DFT results

Task: estimate the r2SCAN with HSE06 band edges result for ScSn2 on ZnSe(001) (remark: this method failed its lab check).
Answer: n-type SBH 0.64 eV and p-type SBH 1.65 eV

Task: estimate the r2SCAN result for Al-doped TiSi(111)/Si(001) interface (Al on Si site) (1.12×10¹⁴ cm⁻²) (remark: an idealized interface; this method failed its lab check).
Answer: Schottky barrier height change for electrons relative to the clean interface 0.03 eV

Task: estimate the r2SCAN+rVV10 result for spinel ZnAl2S4(110) covered by hexagonal MnSb(10-10) (remark: this method failed a lab check: work of separation).
Answer: separation work 0.73 J m⁻²

Q: What does r2SCAN+rVV10 with HSE06 band edges give for the fluorite CaF2(110)/spinel Co3O4(110) heterointerface?
A: The VBO (CaF2 relative to Co3O4) is -3.59 eV and the CBO (CaF2 relative to Co3O4) is 2.70 eV.

Q: What does r2SCAN+rVV10 with HSE06 band edges give for I-42m Cu2ZnGeSe4(001) on Fm-3m SrO(100)?
A: The VBO (Cu2ZnGeSe4 relative to SrO) is 0.79 eV and the CBO (Cu2ZnGeSe4 relative to SrO) is -3.19 eV.

Q: What does dielectric-dependent PBE0 give for amorphous Tm2Zr2O7 on 4H-SiC (remark: a learned potential made the glass; 4f levels left out)?
A: The calculated electronic band gap of the insulating layer is 5.835 eV.

Task: estimate the r2SCAN with HSE06 band edges result for a TiSi contact to Si(001), with segregated As (remark: this method failed its lab check).
Answer: n-type SBH 0.36 eV and p-type SBH 0.76 eV

Q: What does r2SCAN+rVV10 with HSE06 band edges give for P-6m2 WC(10-10) on P42/mnm MgF2(100) (remark: this method failed a lab check: a barrier's change between two metals on one substrate)?
A: The n-type SBH is 3.42 eV and the p-type SBH is 6.21 eV.

Q: What does r2SCAN+rVV10 give for I-42d CuAlS2(101) on C2/c BiO2(100)?
A: The separation work is 0.74 J m⁻², the shortest interfacial contact distance is 1.86 angstrom and the interface dipole Δ is 1.36 eV.

Q: What does r2SCAN+rVV10 give for X1-La2SiO5(100) covered by c-BN(110)?
A: The separation work is 1.14 J m⁻², the shortest interfacial contact distance is 1.53 angstrom and the interface dipole Δ is 2.79 eV.

Q: What does r2SCAN+rVV10 give for monolayer InSe on Ca2N (remark: the sheet didn't stay whole)?
A: The work per unit area to rigidly separate the interface is 2.524 J m⁻², the interlayer spacing at the contact is 2.406 angstrom, the work function Φ of the contact is 3.593 eV and the change in vacuum level upon adsorption of the 2D material is 0.954 eV.

Task: estimate the r2SCAN+rVV10 with HSE06 band edges result for the cubic CoAl2O4(110)/rhombohedral BiFeO3(11-20) heterointerface.
Answer: VBO (CoAl2O4 relative to BiFeO3) 0.49 eV and CBO (CoAl2O4 relative to BiFeO3) 2.20 eV

Q: What does r2SCAN give for crystalline ZrN/amorphous HfO2, interfacial oxygen 2 nm⁻² (remark: a learned potential made the glass; this method failed its lab check)?
A: The gate electrode EWF is 4.011 eV.

Task: estimate the r2SCAN result for an a-SiO2/mostly crystalline HfO2 interface with a 50/50 Mo/Y mixed-oxide layer (remark: a learned potential made the glass).
Answer: shift in threshold voltage -0.226 V, Δt (thickness added to the stack) 3.536 angstrom and ΔE per cation vs. crystalline oxide -0.295 eV

Q: What does r2SCAN+rVV10 with HSE06 band edges give for the tetragonal BaWO4(001)/orthorhombic SiS2(010) heterointerface?
A: The VBO (BaWO4 relative to SiS2) is -0.96 eV and the CBO (BaWO4 relative to SiS2) is 1.38 eV.

Q: What does r2SCAN+rVV10 give for tetragonal InGaP2(100) [zincblende (110)] covered by zinc-blende BeTe(110), fit 3?
A: The separation work is 0.63 J m⁻², the shortest interfacial contact distance is 2.14 angstrom and the interface dipole Δ is -0.33 eV.